| formula | space group | method | net spin moment [μB/atom] |
|---|---|---|---|
| Hf₂NSe₂ | #164 | r2SCAN+rVV10 | 0.00 |